DFT results

At the PET-OMat-S (machine-learned potential) level, WMoN$_2$ (P3m1, no. 156) (-3% isotropic strain within the (0001) plane) shows an energy relative to the unstrained cell of 46.14 meV/atom and a mean in-plane stress, positive in tension of -25.28 GPa.